First-principles data

[ωB97M-V//ωB97X-D3(BJ)] gaseous OsI, name: osmium monoiodide: Os 6s share of the extra electron's orbital in the relaxed anion = 41 %, I 5p share of the extra electron's orbital in the relaxed anion = 27 %, Os 5d share of the extra electron's orbital in the relaxed anion = 18 %, share of the extra electron's orbital in the relaxed anion that lies outside the free atoms' occupied shells = 12 %, root-mean-square radius of the extra electron's orbital in the relaxed anion = 2.3 Å